DFT results

compound & space group & case & theory & remark & result \\
\hline
4-atom platinum cluster on the (111) surface of rhodium & - & energetically preferred 3D or upright adsorption geometry & PBEsol & - & minimum intra-cluster Pt-Pt bond length 2.55 Å; shortest interatomic distance to Rh in the surface 2.53 Å; overall charge state of the cluster from Bader charge analysis -0.40 e; Hirshfeld-partitioned net spin moment on the supported cluster 0.0 μ_B; cluster–substrate binding energy excluding the relaxation of the detached cluster (positive = bound) 9.85 eV \\
(010) face of orthorhombic NiSi (Pnma, b shortest), initially bare, with oxygen adsorbed at an areal density of 7.1 atoms nm⁻² & - & surface unit cell of 1.13 nm² & RPBE//r2SCAN+rVV10 & a rebuilt layer, which a real surface needn't reach; the starting surface has a lower form & Φ 5.24 eV; work function change relative to the unmodified surface 0.69 eV \\
indium monophosphide & - & Au at the In position (AuIn), charge +1, spin 3/2, about Td symmetry, nucleus: In with 4 P at 2.56 to 2.57 Å, 8.33 Å from the atom with the most spin, mean of 12 alike & PBEsol on HSE06 geometries & the ground state is unsure; a mean over unlike nuclei or directions; not a gapped ground state in this method; the isotropic part lacks core polarization & ¹¹⁵In isotropic hyperfine constant 0.32 MHz; axial hyperfine parameter b for indium-115 (with A∥ = a + 2b) 0.64 MHz \\
diamond-cubic Ge & Fd-3m & In on Ge's site next to a vacancy of Ge, in its lowest form at each charge & r²SCAN & the spin is unsure & ε(-1/-2) − E_v 0.30 eV; pressure coefficient of the (-1/-2) charge transition level with respect to the valence band edge 9 meV/GPa; linear pressure coefficient of E_CBM − ε(-1/-2) 37 meV/GPa \\
HfO2 (Pca2₁) doped with Ti at 12.5% of the cation sublattice & - & (111) epitaxial film, biaxial strain of +2%, alloy modelled by one Hf28Ti4O64 SQS, spatially uniform switching via a tetragonal structure & r2SCAN+rVV10 & not checked against measurements; the tetragonal structure is distorted & activation barrier for ferroelectric switching 54.8 meV per formula unit; energy of the polarization-reversed state with respect to the starting state, for a fixed dopant arrangement 9.6 meV per formula unit; P_s along c (ΔP/2) 44.4 μC cm⁻²; OOP spontaneous polarization 25.4 μC cm⁻² \\
hydroxylated monoclinic HfO2(-111), with 2.3 terminal OH and 2.3 bridging OH per nm² & - & surface Hf atom (bonded to 6 O, and to Cl of the adsorbate; 1.8 Å below the adsorbate-free surface's top heavy atom; one of 2 alike) beside intact adsorbed GaCl3, coverage 0.76 per nm² & r2SCAN ΔSCF on r2SCAN+rVV10 geometries & its lab check passed, but had no case like this; less sure for a transition metal in a compound & binding energy offset of the hafnium 4f7/2 photoemission peak from the substrate's own peak 0.09 eV; initial-state contribution to the Hf 4f7/2 core-level shift relative to the substrate peak 0.06 eV; final-state contribution to the Hf 4f7/2 core-level shift relative to the substrate peak 0.03 eV \\
initially clean beta-Si3N4(10-10) after adsorption of 1.5 × 10¹⁴ HBr molecules/cm² & - & surface unit cell of 1.32 nm² & HSE06//r2SCAN+rVV10 & a rebuilt layer, which a real surface needn't reach & modification-induced vacuum level shift, measured against the potential deep inside the slab -0.46 eV \\
free-standing θ-Al2O3(010) slab (C2/m) with 10 cation layers & - & indexed with a = 11.8 Å, b = 2.9 Å, c = 5.6 Å, coverage of 3 H2O per 64 Å² on each surface & r2SCAN+rVV10 & not checked against measurements & ⟨d_M–O⟩ for surface μ_2-O 1.76 Å; ⟨q_Bader⟩ of surface O_2c -1.61 e; ⟨d_M–O⟩ for surface μ_3-O 1.83 Å; ⟨q_Bader⟩ of surface O_3c -1.65 e; average bond length d_avg between surface OH and its 1 coordinating cation 1.73 Å; average q_Bader of surface OH bound to 1 cation -0.81 e \\
amorphous SiO2 surface with 4.1 fluorine atoms per square nanometer & - & etch step (*O)3SiF + H2O(g) → (*O)2SiF(OH) + *OH (H2O breaking the Si-O back bond), Si site, starting coordination 1 F (1.56 Å) + 3 O (1.61, 1.62, 1.64 Å), rupture of the 1.62 Å bond, lateral cell area 1.45 nm² & HSE06-D3(BJ)//r2SCAN+rVV10 & one edge is a state of the slab's back; one patch of a glass that a learned potential made; one site of one small amorphous model; the surface is metastable, as it has a lower form & computed energy gap E_g of the thin slab with its surface states prior to the reaction 7.63 eV; E_HOMO (slab, before reaction, vs. vacuum) -9.82 eV; energy of the lowest unoccupied state of the initial slab, referenced to vacuum -2.19 eV; computed transition-state bandgap of the thin slab with surface states 7.35 eV; computed E_g of the thin slab with adsorbed products, surface states included 7.64 eV \\
transition state for the gas-phase protolysis reaction In(CH3)2(NH2) + NH3 → In(CH3)(NH2)2 + CH4 & - & via the spin-singlet route & ωB97X-D3(BJ) & - & magnitude of the imaginary vibrational frequency 1594 cm⁻¹; sum of Hirshfeld atomic charges Σq over the fragment from reactant 1 0.03 e \\
initially bare Pd(111), after adsorbing 30.5 F per nm² & - & 0.79 nm² cell & r2SCAN+rVV10 & a rebuilt layer, which a real surface needn't reach; its electronic state is in doubt; r2SCAN+rVV10's magnetism here may be an artefact & mean Bader charge of added F bonded to 2 Pd -0.59 e; mean F-Pd bond distance for added F coordinated to 2 Pd 2.019 Å \\
amorphous 4:1:1 indium-gallium-zinc oxide & - & O atom (bonded to 3 In and 1 Zn; 3.33 Å from the defect) at an O vacancy with one H 3.5 Å away (charge -1; as H on metal; the missing O was bonded to 2 In and 1 Ga; the metals nearest to the vacant site are In at 1.7 Å, In at 1.8 Å, In at 2.1 Å, In at 3.0 Å and In at 3.6 Å) & r²SCAN & not checked against measurements; a learned potential made the glass; it may ionize in a larger cell; metals trap two of the electrons, and in HSE06 such forms are almost never as stable as charge +1; without the cell's charged background, about 0.2 eV higher per unit of positive charge; with the core hole its sign may differ & initial-state contribution to the O 1s binding energy shift from the average over O atoms in the defect-free film -0.15 eV; initial-state contribution to the O 1s binding energy shift, referenced to the same atom with no defect present -0.06 eV \\
Si0.5Ge0.5(100)-(2×1):H (one H per dimer atom) & - & etch step (*Ge)(*Si)(*SiH)GeF + HF(g) → (*Si)(*SiH)GeF2 + *GeH (HF breaking the Ge-Ge back bond), Ge bound before reaction to one F (1.77 Å), two Si (2.40 and 2.47 Å) and another Ge (2.44 Å), of which the 2.44 Å bond breaks, 1.22 nm² in-plane cell & transition-state theory on HSE06-D3(BJ)//r2SCAN+rVV10 with a ωB97M-V cluster correction & r2SCAN+rVV10 missed its lab check on barriers; one random arrangement of the alloy & log base 10 of the number of barrier crossings per second per open site from the gas at 25 °C and 1 Torr -21.0; log base 10 of the number of barrier crossings per second per open site from the gas at 250 °C and 1 Torr -10.8; log base 10 of the number of barrier crossings per second per open site from the gas at 600 °C and 1 Torr -5.3; log10 of the rate constant in s⁻¹ for passage from the adsorbed state through the TS at 25 °C -19.0; log10 of the rate constant in s⁻¹ for passage from the adsorbed state through the TS at 250 °C -5.6; log10 of the rate constant in s⁻¹ for passage from the adsorbed state through the TS at 600 °C 1.6 \\
reaction CH3OH* → CH3* + OH* on Ir(111) precovered with 2.5 Me-amd per nm² & - & 1.61 nm² cell, Me-amd: N,N'-dimethylacetamidinate & rev-vdW-DF2 & this method missed its lab check on clean surfaces' barriers; a lower path, on which other bonds change too, may exist; it binds differently on the clean surface; the clean surface's cell may differ in width & change in apparent activation energy relative to the clean surface, both measured from the gas phase -0.08 eV \\
reaction [Ga(C3H4N2)2(H2O)4]³⁺ ⇌ [Ga(C3H4N2)2(OH)(H2O)3]²⁺ + H⁺ in aqueous solution & - & ligand, in any protonation state: pyrazole & PBE0-D3(BJ)/SMD//B3LYP-D4 with 12 explicit outer waters & the same calculation in ωB97M-V/SMD missed its lab check; the method's mean absolute error on like measurements is 2.2 log units & ionisation constant pKa at 25 °C 2.7 \\
amorphous La2Si2O7 & - & reaction Si-O + CH3OH → Si-OCH3 + H-O of one molecule with one Si-O bond, at one 1.62 Å bond picked for a low transition state, with the attacked Si bonded to 4 O, and the leaving O to 1 Si and 2 La at angles of 85° and 125° to the bond & rev-vdW-DF2 on r2SCAN+rVV10 geometries & the same calculation in r2SCAN+rVV10 missed its lab check on reaction energies; a learned potential made the glass; other bonds change too; the search is unsure in glasses with a metal & ΔE_rxn (vs. free molecule + empty glass, negative = favourable) -0.47 eV \\
Co_Al at the Σ3 (112)[1-10] STGB in L1₂ Al3Sc & - & solute coverage 1.22 atoms/nm² & LDA + Landauer transport & the same calculation in r2SCAN missed its lab check on pure metals' clean boundaries; what a magnetic solute adds depends strongly on the functional; the functionals differ on the solute's moment; may not be converged; its magnetic state is unsure & specific resistance of the spin-up channel 4.32 fΩ m²; AR_↓ 4.32 fΩ m² \\
bilayer of PtSSe (Se-Pt-S from the bottom) on GaS sliding from AbbA BcA to AbbA CaB stacking & - & registry given bottom first, anions in caps, strained to a shared lattice constant a & HSE06-D3(BJ) on r2SCAN+rVV10 geometries & not checked against measurements & change in electrostatic potential difference across the slab (vacuum above minus vacuum below) 66.6 mV; half the magnitude of the change in 2D out-of-plane polarization on switching 0.295 pC/m \\
reaction H2* + F* → HF* + H* on Al-terminated D023-ZrAl3(110) & - & - & harmonic transition-state theory on optB88-vdW//rev-vdW-DF2 & the same calculation in rev-vdW-DF2 missed its lab check on barriers; no saddle was found on the path & common logarithm of the rate constant of the forward reaction in s⁻¹ per site, at 200 °C and unit coverages -6.6; common logarithm of the rate constant of the forward reaction in s⁻¹ per site, at 300 °C and unit coverages -3.5; common logarithm of the rate constant of the forward reaction in s⁻¹ per site, at 400 °C and unit coverages -1.3; log10(k_rev/s⁻¹) at 300 °C, per site at unit coverages 12.0 \\
Nb_3 supported on CH3-passivated Si(111), every top-layer Si atom capped by a single CH3 & - & most stable structure located, not reacted with the substrate & PBEsol & the same calculation in r2SCAN+rVV10 missed its lab check; rests on an intact structure that is metastable against reacting with the surface & ΔE per atom relative to bulk metal 3.95 eV \\
monoclinic zirconium(IV) oxide & P21/c, No. 14 & Zn at the Zr position (ZnZr), net spin moment: 1 μB for charge -1, 0 μB for charge -2 & DD-r2SCAN & one charge is never the lowest (negative U); such values missed their lab check & PL FWHM (0 K, electron capture, initial charge -1) 0.60 eV \\
interstitial O near the a-Al2O3/a-InGaZnO4 interface & - & 1.5 Å into the amorphous InGaZnO4 from interface 2, bonded to 1 In + 2 O at charge +2, bonded to 1 Al + 1 Ga + 1 In + 1 Zn at charge -2 & HISS & one site in one model; a metastable level in HSE06; the same calculation in HSE06 missed its lab check & E_t − E_v (+1/0), a-InGaZnO4 2.17 eV \\
cubic carborundum & F-43m, No. 216 & N interstitial at the Si-core 90° Shockley partial dislocation, Burgers vector 1/6⟨112⟩, line along ⟨110⟩, glide plane (111), core structure: glide set, with the double-period reconstruction, one defect per 12.3 Å of line & HSE06 on r2SCAN geometries & the same calculation in r2SCAN missed its lab check in Si; the core shifts or is rebuilt, so it depends on the defects' spacing & defect–dislocation interaction energy, attraction counted as positive, Fermi energy 0.64 eV above the valence band edge 3.72 eV; defect–dislocation interaction energy, attraction counted as positive, Fermi energy 2.23 eV above the valence band edge 3.45 eV \\
atomic H on CH3-precovered (7.9 nm⁻²) Al/Rh-terminated RhAl(110) & - & 1.01 nm² surface supercell & optB88-vdW//rev-vdW-DF2 & the same calculation in rev-vdW-DF2 missed its lab check on clean surfaces & formation energy referenced to gas-phase H2 -0.09 eV; change in adsorption energy relative to the clean surface (positive = weaker binding) 0.34 eV \\